Simulation summary

With r2SCAN+rVV10, we obtain for initially bare 4H-SiC(11-20), after adsorbing 7.5 O per nm² (1.07 nm² cell) (remark: a rebuilt layer, which a real surface needn't reach; from a provisional projection) a mean O-Si ICOHP for added O bonded to 2 Si of -8.45 eV and a mean ICOBI per O–Si bond, added O with 2 Si neighbours of 0.75.